First-principles data

formula & symmetry & system & theory & result & experiment \\
\hline
PtRhHfSc & F-43m & - & DFT-PBE & density 12.18 g/cm³; energy above competing phases 68 meV/atom; cohesive energy 6.44 eV/atom; states at Fermi level 0.71 per eV per atom & - \\
Cs$_2$I & I4$_1$/amd & - & DFT-PBE & density 2.66 g/cm³; energy above competing phases 59 meV/atom; cohesive energy 1.90 eV/atom; states at Fermi level 0.50 per eV per atom & - \\
PdF2-type NiF2 & Pa-3 & - & r²SCAN+U & density 5.27 g/cm³; energy above competing phases 41 meV/atom & NiF2 (P42/mnm): density 4.7 g/cm³ (298 K) \\
MnCsHP$_3$O$_{10}$ & C2 & - & r²SCAN+U & density 3.13 g/cm³; energy above competing phases -32 meV/atom & - \\
AuLiCs$_2$Cl$_6$ & I4/mmm & - & r²SCAN+rVV10 & density 4.07 g/cm³; energy above competing phases 14 meV/atom; cohesive energy 3.09 eV/atom & - \\
DyCoO$_3$ (dysprosium cobaltite) & Pnma & - & DFT-r2SCAN & density 8.80 g/cm³; energy above competing phases -25 meV/atom & - \\
Mn$_6$ZrP$_4$ & P-6m2 & - & DFT-PBE & density 6.73 g/cm³; energy above competing phases 19 meV/atom; cohesive energy 4.67 eV/atom; states at Fermi level 0.49 per eV per atom & - \\
La$_2$AgRbSe$_4$ & R3m & - & r²SCAN+rVV10 & density 5.27 g/cm³; cohesive energy 4.67 eV/atom & - \\
Fe$_2$Ag$_7$O$_2$Cl$_9$ & I4/mmm & - & DFT-r2SCAN & density 4.87 g/cm³; cohesive energy 3.20 eV/atom; states at Fermi level 0.245 per eV per atom & - \\
YB8 & R-3m & - & DFT-r2SCAN & density 3.97 g/cm³; energy above competing phases 292 meV/atom; cohesive energy 6.04 eV/atom; states at Fermi level 0.17 per eV per atom & - \\
SnSc$_3$B$_4$ & P-6m2 & - & DFT-PBE & density 4.68 g/cm³; energy above competing phases 27 meV/atom; cohesive energy 5.83 eV/atom; states at Fermi level 0.50 per eV per atom & - \\
Fe$_3$Na$_2$F$_8$ & R3m & - & DFT-PBE & density 3.54 g/cm³; energy above competing phases 52 meV/atom; cohesive energy 4.20 eV/atom & - \\
A-site-ordered perovskite V$_4$Pd$_3$CaO$_{12}$ & - & - & DFT-r2SCAN & density 6.22 g/cm³; energy above competing phases 144 meV/atom; cohesive energy 5.41 eV/atom; states at Fermi level 0.36 per eV per atom & - \\
ZnPtNi$_4$Mn$_4$ & R-3m & - & DFT-r2SCAN & density 9.24 g/cm³; energy above competing phases 36 meV/atom; cohesive energy 4.21 eV/atom; states at Fermi level 0.44 per eV per atom & - \\
KLi(N3)2 & C2 & - & DFT-r2SCAN & density 1.81 g/cm³; cohesive energy 4.05 eV/atom & - \\
CsGaTe2 & C2/c & - & r²SCAN+rVV10 & density 4.87 g/cm³; energy above competing phases -63 meV/atom; cohesive energy 3.08 eV/atom & - \\
Mn$_3$TeO$_6$ (manganese orthotellurate) & R-3 & - & r²SCAN+U+rVV10 & density 5.34 g/cm³ & density 5.19 g/cm³ (Mg3TeO6 type, pycnometry) \\
frohbergite (iron ditelluride) & - & no spin & DFT-r2SCAN & density 8.13 g/cm³; cohesive energy 3.13 eV/atom & FeTe2 (Pnnm): cohesive energy 3.02 eV per atom (atomization enthalpy at 298 K, from formation enthalpy); FeTe2 (frohbergite, Pnnm): density 8.094 g/cm³ (X-ray) \\
ThOF2 & P21/m & - & DFT-r2SCAN & density 7.58 g/cm³; energy above competing phases 48 meV/atom; cohesive energy 6.94 eV/atom & ThOF2 (phase not stated): density 9.1 g/cm³ \\
Bi$_2$ZnYLi & P6$_3$/mmc & - & DFT-r2SCAN & density 7.19 g/cm³; energy above competing phases 107 meV/atom; cohesive energy 2.88 eV/atom; states at Fermi level 0.15 per eV per atom & - \\
V4Mo2Ge3C3 & P-6m2 & - & DFT-r2SCAN & density 7.41 g/cm³; energy above competing phases 105 meV/atom; cohesive energy 5.71 eV/atom; states at Fermi level 0.55 per eV per atom & - \\
gamma′-Co$_3$Nb & - & no spin & DFT-r2SCAN & density 9.59 g/cm³; cohesive energy 5.13 eV/atom; states at Fermi level 0.67 per eV per atom & - \\
IrVF6 & R-3 & - & r²SCAN+U & density 6.06 g/cm³; energy above competing phases 16 meV/atom & - \\
La2CuZn4 & P4/nmm & - & DFT-r2SCAN & density 7.00 g/cm³; energy above competing phases 129 meV/atom; cohesive energy 2.75 eV/atom; states at Fermi level 0.69 per eV per atom & - \\